Interstitial Si in alpha-quartz SiO2 [P3221] (charge +1, spin 1/2, about C1 symmetry, nucleus: O with 2 Si at 1.61 to 1.63 Å, 1.61 Å from the atom with the most spin) was studied in hybrid DFT (HSE06) (remark: the state is in doubt), where its principal ¹⁷O hyperfine value (smallest in size) equals 5.84 MHz, its principal ¹⁷O hyperfine value (middle in size) equals 7.24 MHz, its principal ¹⁷O hyperfine value (largest in size) equals -29.3 MHz and its core-polarization part of the isotropic ¹⁷O hyperfine coupling equals 9.39 MHz.